{"formula": "Sc-doped wurtzite AlN with Sc on 50% of cation sites, confined to alternate (0001) planes", "case": "σ = 0, Al₂₄Sc₂₄N₄₈ cell, lowest unconstrained +P → −P path found for 48 f.u.", "xc": "r2SCAN meta-GGA", "remark": "not checked against measurements", "activation barrier for ferroelectric switching [meV per formula unit]": 80.9}
{"formula": "ZrO₂ (polar orthorhombic, Pca2_1) co-doped with Ga on 3.12% and Sc on 3.12% of cation sites, with charge-compensating vacancies on 1.56% of the O sublattice", "case": "zero external stress, single Zr₃₀GaScO₆₃ SQS cell, concerted ferroelectric switching via tetragonal geometry", "xc": "HSE06 on r2SCAN+rVV10 geometries", "remark": "not checked against measurements", "activation barrier for ferroelectric switching [meV per formula unit]": 35.9}